DFT results

Formula, Symmetry, Theory, Calculated band gap Eg [eV], measured
LiTl3Lu2Cd3Zn3Mn2S13, "P3m1, No. 156", r²SCAN, 1.71, -
BaGa2GeTe5, "Pm, No. 6", r²SCAN, 0.11, -
Mg2Ti3, "I4/mmm, No. 139", r²SCAN, 0.00, -
chromic sulfide, "R-3c, No. 167", HSE, 1.47, Cr2S3 (phase not stated): band gap 0.9 eV (n-type)
HfTiSbSe6, C2/m, r2SCAN+rVV10, 0.33, -
zirconyl oxalate, "P4/nmm, No. 129", r2SCAN+rVV10, 2.53, -
Ba2SrSiO, "Pnma, No. 62", r2SCAN+rVV10, 0.19, -
Ba2TaO5, "Immm, No. 71", r²SCAN, 0.00, -
Sr3GeO4, "P21/m, No. 11", r²SCAN, 3.12, -
Sn3VO5, "P21/c, No. 14", r2SCAN+U+rVV10, 0.00, -
ZrVSbO7, "P-1, No. 2", r2SCAN+rVV10, 2.27, -
BaFe2TiO6, "Cm, No. 8", r2SCAN+U, 1.18, -
Mn2Sc2S5, "P2/m, No. 10", r²SCAN, 1.23, -
SrInO2(NO2), "P-1, No. 2", r²SCAN, 2.21, -
Y2PtGeRu2O12, P312, HSE, 2.05, -
Ta4N, "C2/m, No. 12", r²SCAN, 0.00, -
Cs4WS5, "P213, No. 198", HSE, 1.53, -
KGaTe2, "I-42d, No. 122", r2SCANh, 2.33, -
Cu12Fe17RuO40, C2/m, r²SCAN, 0.00, -
SrAg2F4, "P4/nmm, No. 129", r2SCAN+rVV10, 1.19, -
strontium silicofluoride, "P42/mcm, No. 132", r²SCAN, 8.33, -
CuMg2GaS4, I-4, HSE, 2.98, -
Ac3BiTe3, "R3c, No. 161", HSE06 with spin-orbit coupling, 0.73, -
Ni2Rh2O5, Pba2, r2SCAN+U, 1.41, -